Computed values

Calculations on Pb2CdS3 [Immm] with DFT (LDA) (remark: without LO-TO splitting) yield a highest zone-center phonon frequency of 236 cm⁻¹. With HSEsol, we obtain for cubic potassium hexafluoroaluminate (+1% equibiaxial strain in (001)) a calculated smallest direct gap of 8.346 eV. Calculations on Yb2O2S (ytterbium oxysulfide) [P-3m1] with DFT (PBEsol) yield a volume of 15.0 Å³ per atom. With DFT (r2SCAN), we obtain for Sc3Rh2Pt [P4/mmm] (-2% equibiaxial strain in (001)) a lattice constant a of 3.164 Å and a mean distance to the nearest neighbour of 2.777 Å. With BEEF-vdW, we obtain for Hf2NbFe4Ge4 [Immm] (spins ferromagnetic) a density of states within about 0.4 eV of the Fermi level of 0.798 states/eV per atom, a spin polarisation near the Fermi level of -38.00 % and a largest spin moment on one atom of 1.683 μB. With evGW0@r2SCAN, we obtain for ZrSiS4 [I41/amd] (4 GPa) a calculated smallest direct gap of 3.085 eV. Calculations on Hf3Nb3Pt2 [Pmm2] (-4.5% axial strain along [010] at fixed cross-section) with DFT (r2SCAN) yield a calculated band gap of 0.00 eV. Calculations on NaInGeS4 [I-4] with DFT (PBEsol) yield an elastic constant C33 of 23.90 GPa, a Poisson's ratio (Hill average) of 0.346, a longitudinal speed of sound in a polycrystal of 3.207 km/s, a transverse speed of sound in a polycrystal of 1.557 km/s and an elastic Debye temperature of 175.4 K. With DFT (r2SCAN), we obtain for WRu3 [Pm-3m] a density of 14.36 g/cm³, a mean distance to the nearest neighbour of 2.710 Å, a lattice constant a of 3.833 Å and a mean distance from the Ru site to its 12 nearest neighbours of 2.710 Å. With r2SCANh, we obtain for BaPbCl4 [P4/mmm] a calculated band gap of 4.31 eV. With r2SCAN+SOC, we obtain for Cu2TiN2 [P-3m1] a formation energy of -0.48 eV per atom. With DFT (r2SCAN), we obtain for CaTe2O5 [C2/c] a mean electron effective mass of 0.93 electron masses. With rev-vdW-DF2, we obtain for NbCr2Se5S [Cm] (+1% uniaxial strain along [010]) a lattice constant a of 13.17 Å, a lattice constant b of 3.505 Å, a lattice constant c of 8.217 Å, a density of 5.706 g/cm³, a mean distance to the nearest neighbour of 2.447 Å and a shortest distance from Se to its first shell of neighbours of 2.465 Å. Calculations on Hf3ZrS7Se [P3m1] with TASK yield a calculated band gap of 1.17 eV. With rVV10, we obtain for Ag2S3 [R-3m] (2.5 GPa) a density of states within about 0.2 eV of the Fermi level of 0.500 states/eV per atom. Calculations on TaW2N3 [R32] with DFT (PBEsol) yield a bulk modulus of 390 GPa.